Hf2CdSrS6 (space group No. 162) by r²SCAN+rVV10 -> V/N 24.6 Å³/atom